DFT results

CrV₂Se₂S₄ in Pc | r2SCAN+rVV10 | log moment slope with log volume: 0.82 | hydrostatic bulk modulus: 35.0 GPa
W₃Mn₈Al in P3m1 | r2SCAN | field gradient Vzz (Al): -0.86 ×10²¹ V/m² | field gradient's asymmetry (Al): 0.71 | quadrupole coupling size (Al): 3.05 MHz | highest NQR line (Al): 0.846 MHz
NiPd3Sb2 in Ibam | r2SCAN | volume: 17.2 Å³ per atom
W₃MoTe₂Se₄S₂ in P3m1 | r2SCAN+rVV10 | permittivity at 633 nm (ε1): 19 | permittivity at 633 nm (ε2): 7.8
Sr₂Pt₅Ga₄ in Fmmm | r2SCAN | states at the Fermi level per eV per atom of its element (Sr 4d): 0.26 | states at the Fermi level per eV per atom of its element (Pt 5d): 0.18 | states at the Fermi level per eV per atom of its element (Ga 4s): 0.056 | states at the Fermi level per eV per atom of its element (Ga 4p): 0.31
MgSnF4 in Cmc21 | r2SCAN | volume: 13.9 Å³ per atom
Au₈In₃Ga₂ in C2/m | r2SCAN | reflectance (450 nm): 73 % | reflectance (550 nm): 77 % | reflectance (633 nm): 78 % | reflectance (650 nm): 77 %
NiAl2 in I4/mcm | r2SCAN | absorption of a small sphere in water (400 to 700 nm): 17 μm²/μm³ | absorption of a small sphere in water (700 to 1350 nm): 3.3 μm²/μm³
AlPSe₄ in P222 | r2SCAN+rVV10 | electron density of states mass: 4.5 m_e | effective density of conduction states at 300 K: 2.4e+20 per cm³ | distance to the next conduction band: 0.10 eV | hole mass: 1.5 m_e | hole density of states mass: 1.5 m_e | effective density of valence states at 300 K: 4.4e+19 per cm³
SrRuSbO₆ in P312 | r2SCAN | volume: 14.2 Å³ per atom
Mg₂MnPd₅ in Pbam | r2SCAN | mean Bader charge (Mg): 1.60 e | mean Bader charge (Mn): 0.82 e | mean Bader charge (Pd): -0.80 e
InB₅O₈(OH)₂ in C2 | r2SCAN | bulk modulus: 197 GPa